DFT-PBEsol gives GaVC2 (P63mc) a lattice parameter a of 3.283 Å, a cell parameter along the c axis of 10.43 Å, a crystallographic density Dx of 4.936 g cm⁻³, a mean NN distance of 1.908 Å and a shortest interatomic distance d_min of 1.815 Å.
DFT-PBEsol predicts that neutral antisite phosphorus on the sulfur sublattice (site 3 of 4) in monoclinic Cr1 K1 P2 S7 (C2, #5) (33-atom simulation cell) has a total spin magnetic moment of the cell of 8 μ_B and a largest local magnetic moment (spin contribution) of 2.773 μ_B.
DFT-PBE gives a germanium substitutional on indium (site 1 of 2) in tetragonal Ag1 Cu1 In2 Te4 (I-4, #82) (1 of 8 replaced) a substitutional energy of 1.05 eV.
DFT-PBEsol gives the (110) surface of Pd (Fm-3m) (5.5 Å film) a mean NN distance of 2.680 Å, a distance between the top and bottom atomic planes of the slab of 3.964 Å and a shortest interatomic distance d_min of 2.680 Å.
DFT-PBE gives the (001) surface of scheelite-type BaWO4 (I41/a) (6.5 Å film) an E_vac − E_VBM of 6.83 eV.
PW91 gives As substituting for Si in FeSi-type RuSi (P213) (1 in 16) (remark: doubtful: it includes the strain energy of another functional's geometry) a substitutional energy of 1.30 eV.
AM05 predicts that a freestanding sheet of Al2 Cu1 S4 has a mean density of states in a window of roughly ±0.4 eV centred on EF of 0.382 states/eV per atom.
DFT-PBEsol predicts that the ThCr2Si2-type BaRh2As2 (101) surface (I4/mmm, #139) (7.7-Å-thick slab) has a WF of 3.82 eV.